Calculated properties

When WTiSSe2Te (P3m1) is calculated with r2SCAN+rVV10, the V/N is 22.0 Å³/atom.